Simulation summary

crystal; space group; case; theory; remark; substitutional energy [eV]
orthorhombic Au3TaS2Te2; Cmm2; Ta-site Mo, 1 in every 4, with -0.8% equibiaxial strain parallel to (010) in the ordered crystal's frame; PBEsol; doubtful: it includes the strain energy of another functional's geometry; 2.0
trigonal TiWC; P3m1; Ti-site Mg, sublattice concentration 1/9; PBEsol; -; 2.7
rhombohedral BiAlO3; R3c; Al-site Cd, sublattice concentration 1/8; SevenNet-0+D3(BJ) (machine-learned potential); -; 6.6
trigonal NbW2CN2; P3m1; Nb-site Ti, sublattice concentration 1/4; PBE; -; -1.0
NaLiSn4As4; P-1; In substituting for Sn (site 1 of 2), 1 in 12; PET-OMat-S (machine-learned potential); -; 0.2
YSc2N3; I4/mmm; C substituting for N (next to 5 Sc and 1 Y), 1 in 15; r2SCAN; -; 4.0
cubic Cu2O; Pn-3m; O-site N, sublattice concentration 1/8; PBE; -; 2.5
trigonal TaWMoP3; P3m1; P-site C (next to 3 Ta and 3 W), sublattice concentration 1/12; r2SCAN; -; 1.8
SnGe; F-43m; Al substituting for Sn, 1 in 16; optB88-vdW; doubtful: it includes the strain energy of another functional's geometry; -0.2
rhombohedral ZnSiN2; R3m; N-site O (next to 1 Si), sublattice concentration 1/14; PBE; -; -2.0
AlB2-type YB2; P6/mmm; B-site C, doped at 1 in 16, biaxially strained by -1% in the (0001) plane; LDA; doubtful: it includes the strain energy of another functional's geometry; 0.6
monoclinic Ti2NbAl9; C2/m; Al-site Ga (site 1 of 4), sublattice concentration 1/18; PBE; doubtful: it relaxed to a cell whose proportions differ from the given one's by over 8%; 0.0
trigonal ordered WS1.5Se0.5; P3m1; S-site I (site 3 of 3), sublattice concentration 1/12; r2SCAN; doubtful: it includes the strain energy of another functional's geometry; 2.7
monoclinic La3Sn4; P21/m; Sn-site Ge (next to 7 La and 2 Sn), sublattice concentration 1/16; PBE; -; 0.0
TaTi3Si4; Pmmm; W substituting for Ta, 1 in 4; LDA; doubtful: it includes the strain energy of another functional's geometry; 0.6
monoclinic CSi5; C2/m; C-site As, sublattice concentration 1/6; PET-OMAD-S (machine-learned potential); -; -0.3
monoclinic ordered Sb2S1.5Se1.5; Pm; S-site P (site 5 of 6), sublattice concentration 1/12; PBE+D3(BJ); -; 1.7
trigonal Te; P3121; substitutional Cl, sublattice concentration 1/27; WC; doubtful: it includes the strain energy of another functional's geometry; -0.3
rock salt ZrN; Fm-3m; N-site O, sublattice concentration 1/27; LDA; doubtful: it includes the strain energy of another functional's geometry; -1.5
rhombohedral ordered Ge0.25Si0.75; R-3m; Ge-site Ga, sublattice concentration 1/8; MACE-MPA-0 (machine-learned potential); -; 0.3
rhombohedral Li2IrReO6; R3; Re-site Mo, sublattice concentration 1/4; PET-OMAD-S (machine-learned potential); -; -1.2
In3PAs2; P3m1; S substituting for P, 1 in 4; SevenNet-0 (machine-learned potential); -; -0.5
trigonal In2AlAs2Sb; P3m1; Sb-site Te, 1 in every 4, with -1.6% equibiaxial strain parallel to (0001) in the ordered crystal's frame; MACE-MPA-0 (machine-learned potential); -; -0.5
hexagonal Zr3Nb2Ga3; P63/mcm; Ga-site Cd, sublattice concentration 1/12; MACE-MPA-0 (machine-learned potential); -; 1.9
trigonal Al3AsSb2; P3m1; Sb-site Sn (site 3 of 4), sublattice concentration 1/12; PBEsol; -; 0.9
alpha-Si3N4; -; N-site C (site 2 of 4), sublattice concentration 1/16; PBE; doubtful: it includes the strain energy of another functional's geometry; 3.1
Ge2SbAuTe5; P3m1; Al substituting for Ge (site 1 of 2), 1 in 8; rVV10; -; -0.4
tetragonal CuCr2Se4; I41/amd; Cu-site Sb, sublattice concentration 1/4; PET-OMat-S (machine-learned potential); -; 1.0
MoSi4C5; P3m1; Sb substituting for Si (site 4 of 4), 1 in 16; SevenNet-l3i5 (machine-learned potential); -; 2.9
trigonal ordered W0.5Mo0.5N; P3m1; N-site S (site 3 of 4), sublattice concentration 1/16; PET-MAD-S 1.6 (machine-learned potential); -; 1.4
beta-Ge3N4; P63/m; Ge-site Si, sublattice concentration 1/12; PET-OMat-S+D3(BJ) (machine-learned potential); -; -2.4
luzonite-type In0.25Ga0.75As; -; Ga-site Cd, sublattice concentration 1/12; r2SCAN; doubtful; 1.0